Calculated properties

With r2SCAN+rVV10, we obtain for single-layer AlInSe₂Te with the α-In₂Se₃ structure, layer sequence Se–Al–Te–In–Se from the bottom (the polar form is the one with its fourfold metal below, uniform polarization reversal at fixed lattice, at the transition state) (remark: not checked against measurements) an In-Te distance for In with 4 neighbors of 2.74 Å.